Simulation summary

potassium interstitial in hydrogenated silicon nitride glass (SiN:H), 20 at.% hydrogen (Fermi level at mid-gap) was studied in PBEsol on r2SCAN geometries (remark: not checked against measurements; the glass is a bond-switching model; the guest binds to a flaw of the glass in some cells), where its energetically favoured charge state equals 1 e.
an extra Mo atom in amorphous GeO2 (Fermi level at mid-gap) was studied in PBEsol on r2SCAN geometries (remark: not checked against measurements; a learned potential made the glass; a higher charge may be more stable), where its energetically favoured charge state equals 1 e.
an excess Cu atom in non-crystalline SrTiO<sub>3</sub> (Fermi level at mid-gap) was studied in DD-PBE0 on r2SCAN geometries (remark: not checked against measurements; a learned potential made the glass), where its energetically favoured charge state equals 1 e.
an excess Sb atom in non-crystalline Al<sub>2</sub>O<sub>3</sub> (Fermi level at mid-gap) was studied in PBEsol on r2SCAN geometries (remark: not checked against measurements; a learned potential made the glass), where its energetically favoured charge state equals 1 e.
Within DD-PBE0 on r2SCAN geometries, an extra Ca atom in amorphous Si3N4 (Fermi level at mid-gap) (remark: not checked against measurements; a learned potential made the glass; no lower charge was tried; the guest binds to a flaw of the glass in some cells) is found to have an energetically favoured charge state of 0.00 e.
Within PBEsol on r2SCAN geometries, an excess Zn atom in non-crystalline Al<sub>2</sub>O<sub>3</sub> (Fermi level at mid-gap) (remark: not checked against measurements; a learned potential made the glass) is found to have an energetically favoured charge state of 2 e.
Within PBEsol on r2SCAN geometries, an extra sodium atom in sp² amorphous BN (Fermi level at mid-gap) (remark: not checked against measurements; the glass is a bond-switching model) is found to have an energetically favoured charge state of 1 e.
an excess Ba atom in non-crystalline SiO<sub>2</sub> (Fermi level at mid-gap) was studied in HSE06 on r2SCAN geometries (remark: not checked against measurements; a learned potential made the glass), where its energetically favoured charge state equals 2 e.